Simulation summary

Ti2CrCo (space group Fm-3m), Nb substituting for Ti, 1 in 16 by r²SCAN (remark: doubtful) -> density of states within about 0.4 eV of the Fermi level 0.881 states/eV per atom, spin polarisation near the Fermi level -21.73 %, net spin moment of the cell 13.61 μB, largest spin moment on one atom 2.677 μB
Ag1 Zn4 (space group C2/m), (001) surface plane, 11.6 Å film by LDA -> density of states within about 0.2 eV of the Fermi level 0.261 states/eV per atom